Computed values

- InAlP2 (P-4m2) with Zn on 12.5% of the Al sites (1.4×10²¹ cm⁻³), ordered alloy, periodic array of neutral dopants, at the undoped r2SCAN lattice, no spin-orbit coupling: LAK on r2SCAN geometries (remark: not checked against measurements) energy of the conduction-band valley at fractional position 0.21 along the Γ→Z line relative to the conduction-band minimum, undoped host 0.137 eV, Δ energy of the conduction valley 0.21 of the way from Γ to Z above the CBM, doped vs. undoped -0.016 eV, EC,R − E_CBM (undoped host) 0.324 eV, doping-induced change in the separation of the R conduction valley from the CB minimum -0.057 eV